Calculated properties

compound & space group & case & theory & remark & surface energy [J/m²] & measured \\
\hline
(010)-oriented Ag$_3$AuS$_2$ surface & Ibam, orthorhombic & slab thickness = 6.3 Å & MS1 & doubtful: it includes the strain energy of another functional's geometry & 0.14 & - \\
YScGe2 & Pmc21 & (010) surface, 16.7 Å film & rMS-RPBEl & doubtful: it includes the strain energy of another functional's geometry & 1.44 & - \\
SrYCuS3 & P21/m & (010) surface, 5.8 Å film & r2SCAN+D3(BJ) & doubtful: it includes the strain energy of another functional's geometry & 1.15 & - \\
(11$\bar{2}$0)-oriented Ba$_2$AuCuAs$_2$ surface & P$\bar{6}$m2, hexagonal & slab thickness = 4.4 Å & SG4 & doubtful: it includes the strain energy of another functional's geometry & 0.69 & - \\
(100)-oriented ordered Cd$_{0.2}$Zn$_{0.8}$Se$_{0.8}$Te$_{0.2}$ surface & Imm2, orthorhombic & slab thickness = 8.2 Å & PBEsol & - & 0.34 & - \\
(110)-oriented Sc$_6$N$_5$ surface & C2/m, monoclinic & slab thickness = 9.1 Å & r2SCAN & - & 2.23 & - \\
(100)-oriented Pb$_2$CdS$_3$ surface & Immm, orthorhombic & slab thickness = 6.0 Å & WC & doubtful: it includes the strain energy of another functional's geometry & 0.82 & - \\
NbRh2Al3 & P4/mmm & (110) surface, 10.4 Å film & PBEsol & - & 2.11 & - \\
(11$\bar{2}$0)-oriented V$_4$AlC$_2$P surface & P$\bar{6}$m2, hexagonal & slab thickness = 7.4 Å & OFR2 & doubtful: it includes the strain energy of another functional's geometry & 2.81 & - \\
Ca4Al2N & I41/amd & (110) surface, 6.8 Å film & r2SCAN & - & 0.97 & - \\
AuCu4 & I4/mmm & (110) surface, 5.8 Å film & HSE06 & doubtful: it includes the strain energy of another functional's geometry & 1.23 & Cu0.8Au0.2 (alloy): mean surface energy = 1.16 J/m² (1123 K) \\
Zr2SbP & P63/mmc & (11-20) surface, 3.8 Å film & r2SCAN & - & 1.19 & - \\